Computed values

formula  system  method  remark  energy change from the isolated neutral dangling bond and gaseous NH3 to the final state [eV]
three-coordinate Ge site (all three neighbors Si) close to the interface in SiO2-covered unstrained Si0.75Ge0.25(001)  0.5 Å into the Si0.75Ge0.25 from interface 2, total charge 0, reaction: Ge• + NH3 → Ge-NH2 + H  RPBE  one path at one site in one model; the bonds that change differ from those named; the released atom ends up bonded, not free; the products have a lower arrangement; not checked against measurements  1.80